DFT results

a-In–Ga–Zn–O with cation ratio In:Ga:Zn = 1:4:1, O atom (bonded to 1 In and 2 Ga; 2.66 Å from the defect) at an O vacancy (charge +2; the missing O was bonded to 1 In, 1 Ga and 1 Zn; nearest metals Ga at 2.4 Å, Zn at 2.6 Å, In at 2.6 Å, Ga at 2.8 Å and Ga at 2.9 Å) by LAK on r²SCAN geometries (remark: such values missed their lab check; a learned potential made the glass) => ¹⁷O quadrupolar coupling constant C_Q 4.95 MHz
reactant complex (RC) of the protolysis MoOCl<sub>2</sub>F<sub>2</sub>(g) + HF(g) → MoOClF<sub>3</sub>(g) + HCl(g), singlet spin state by ωB97X-D3(BJ) => molybdenum–chlorine distance for the bond that the reaction cleaves 2.32 Å, Mayer bond index of the Mo-Cl bond that the reaction cleaves 0.97, hydrogen–fluorine distance for the bond that the reaction cleaves 0.94 Å, Mayer bond index of the H-F bond that the reaction cleaves 0.91, Mo-F bond distance (bond that forms during the reaction) 2.55 Å, Mayer bond order of the Mo–F bond formed in the reaction 0.20